| crystal | functional | remark | Em of the substitutional In–Cu vacancy pair along [1-10] [eV] | migration energy of the In interstitial or interstitialcy along [1-10] [eV] |
|---|---|---|---|---|
| diffusion of In along the Σ9 (221)[1-10] symmetric tilt grain boundary of fcc Cu | r²SCAN | this method missed its lab check | 0.87 | 0.52 |